DFT results

compound & space group & system & method & surface formation energy [J m⁻²] \\
\hline
SrIn2I4 & C2/m & (100) surface, 6.1 Å film & PET-MAD-S 1.6 (machine-learned potential) & 0.05 \\
(110)-oriented tetragonal AlPdRhZn surface & No. 99 & 4.3 Å film & PET-MAD-S 1.6 (machine-learned potential) & 1.74 \\
Zr2Se & P63/mmc & (11-20) surface, 3.5 Å film & r2SCAN & 1.43 \\
(001)-oriented orthorhombic Au2BaSe4Si surface & No. 23 & 12.4 Å film & HSE06 & 0.24 \\